First-principles data

Q: What does r2SCAN+rVV10 give for CaCdInCl<sub>5</sub> [C2/c, No. 15]?
A: The energy above hull is 68 meV/atom, the cohesive energy is 3.37 eV/atom and the density is 3.13 g/cm³.

Q: What does r²SCAN give for MgMnAu2 [P4/mmm]?
A: The absorption of a small sphere in water (400 to 700 nm) is 17 μm²/μm³ and the absorption of a small sphere in water (700 to 1350 nm) is 4.8 μm²/μm³.

Task: estimate the r²SCAN result for Ni9IrGa2 [P4/mmm].
Answer: states at the Fermi level per eV per atom of its element (Ni 3d) 0.98, states at the Fermi level per eV per atom of its element (Ir 5d) 1.05, states at the Fermi level per eV per atom of its element (Ga 4s) 0.047 and states at the Fermi level per eV per atom of its element (Ga 4p) 0.19

Q: What does r2SCAN+rVV10 give for BiCuSe<sub>3</sub> [C2/m, No. 12]?
A: The mean Bader basin volume (Bi) is 27.8 Å³, the mean Bader basin volume (Cu) is 13.3 Å³ and the mean Bader basin volume (Se) is 30.2 Å³.

Q: What does r2SCAN+rVV10 give for C<sub>10</sub>H<sub>18</sub>CaO<sub>5</sub> [P-1, No. 2]?
A: The elastic constant (C45) is -2.9 GPa, the elastic constant (C46) is 0.1 GPa and the elastic constant (C56) is -2.4 GPa.

Task: estimate the r²SCAN result for Sr2Ir2Ge2B [C2/m].
Answer: quadrupole coupling size (Ge) 50.5 MHz, highest NQR line (Ge) 8.31 MHz, field gradient Vzz (B) -2.70 ×10²¹ V/m², field gradient's asymmetry (B) 0.18, quadrupole coupling size (B) 2.65 MHz and highest NQR line (B) 1.33 MHz

Task: estimate the r2SCAN+rVV10 result for C<sub>13</sub>H<sub>15</sub>BrO<sub>3</sub> [P2<sub>1</sub>, No. 4].
Answer: energy above hull 226 meV/atom, cohesive energy 4.73 eV/atom and density 1.61 g/cm³

Q: What does r²SCAN give for Cu<sub>8</sub>Ga [I4/mmm, No. 139]?
A: The width of hyperbolic range is 0.00 eV and the mean interband ε2 from 800 to 2500 nm is 19.

Task: estimate the r2SCAN+rVV10 result for Rb<sub>2</sub>Tm<sub>2</sub>ZrS<sub>6</sub> [C2/m, No. 12].
Answer: volume 27.3 Å³ per atom

Task: estimate the HSE result for BaSr<sub>2</sub>PdO<sub>5</sub> [Immm, No. 71].
Answer: calculated band gap 1.18 eV

Q: What does r²SCAN give for LaY<sub>3</sub>S<sub>4</sub> [Cmmm, No. 65]?
A: The states at the Fermi level per eV per atom of its element (La 5d) is 0.73, the states at the Fermi level per eV per atom of its element (La 4f) is 0.22, the states at the Fermi level per eV per atom of its element (Y 4d) is 0.71 and the states at the Fermi level per eV per atom of its element (S 3p) is 0.072.

Q: What does r²SCAN give for Fe2PdPt [Cmmm]?
A: The log moment slope with log volume is 0.32 and the hydrostatic bulk modulus is 199 GPa.

Q: What does r2SCAN+rVV10 give for C8H8I2 [P21/c]?
A: The mean Bader basin volume (C) is 10.7 Å³, the mean Bader basin volume (H) is 6.7 Å³ and the mean Bader basin volume (I) is 43.8 Å³.

Q: What does r²SCAN give for Ca3PdGa2 [Pnma]?
A: The volume is 26.0 Å³ per atom.

Task: estimate the r2SCAN+rVV10 result for BiCuIn<sub>4</sub>Se<sub>8</sub> [R3m, No. 160].
Answer: states at Fermi level with spin-orbit coupling 0.03 per eV per atom

Q: What does r²SCAN give for Sc<sub>3</sub>CuAu<sub>2</sub>Zn<sub>3</sub> [P-62m, No. 189]?
A: The absorption of a small sphere in water (400 to 700 nm) is 20 μm²/μm³ and the absorption of a small sphere in water (700 to 1350 nm) is 5.5 μm²/μm³.

Task: estimate the r²SCAN result for TaFe<sub>4</sub>Co [F-43m, No. 216].
Answer: formation energy 0.04 eV per atom

Task: estimate the r²SCAN result for Ca<sub>2</sub>GaTcO<sub>6</sub> [P2<sub>1</sub>/c, No. 14].
Answer: volume 11.2 Å³ per atom

Task: estimate the r²SCAN result for Pd<sub>6</sub>Zn<sub>5</sub>Si [Immm, No. 71].
Answer: nearest neighbours (Pd–Si) 2.53 Å and nearest neighbours (Pd–Zn) 2.60 Å

Q: What does r2SCAN+rVV10 give for Bi2Sn6Se9 [Cmcm]?
A: The field gradient Vzz (Bi) is -3.78 ×10²¹ V/m², the field gradient's asymmetry (Bi) is 0.07, the quadrupole coupling size (Bi) is 38.5 MHz and the highest NQR line (Bi) is 6.42 MHz.

Q: What does r²SCAN give for CaPtCu [Imma, No. 74]?
A: The shear modulus is 48.1 GPa, the Young's modulus is 126 GPa, the Poisson ratio is 0.31, the density is 9.47 g/cm³, the hydrostatic bulk modulus is 112 GPa and the universal anisotropy index is 0.37.

Q: What does r2SCAN+rVV10 give for C<sub>8</sub>H<sub>16</sub>Cl<sub>2</sub>O<sub>4</sub>Pu [P-1, No. 2]?
A: The mean Bader basin volume (Pu) is 14.8 Å³, the mean Bader basin volume (H) is 6.7 Å³, the mean Bader basin volume (C) is 8.4 Å³, the mean Bader basin volume (O) is 14.1 Å³ and the mean Bader basin volume (Cl) is 32.1 Å³.

Task: estimate the r2SCAN+rVV10 result for Tl<sub>2</sub>MgSn<sub>2</sub>S<sub>6</sub> [C2/m, No. 12].
Answer: mean electron effective mass 0.47 electron masses

Q: What does HSE give for InVF<sub>6</sub> [R-3, No. 148]?
A: The calculated band gap is 3.73 eV.